Calculated properties

ZrWSn₂Se₄S₄ in C2/m (biaxial ε∥ = -0.75%, (100) plane) was studied in DFT (r2SCAN), where its a-axis length equals 12.94 Å, its b-axis lattice constant equals 7.705 Å, its lattice constant c equals 7.183 Å, its mass density equals 5.267 g cm⁻³, its mean nearest-neighbour distance equals 2.539 Å and its shortest Zr–neighbor distance in the first coordination shell equals 2.578 Å.